Simulation summary

strontium magnesium tungstate (No. 87) (biaxially strained by -3.6% in the (001) plane) was studied in GLLB-SC, where its calculated VBM–CBM gap equals 5.33 eV. Experimentally, unstrained Sr2MgWO6 (I4/m) has an optical gap of 3.6 eV (onset of absorption, approximate).
ZnY6SiN8 (Pm) was studied in DFT-PBEsol, where its calculated VBM–CBM gap equals 1.25 eV.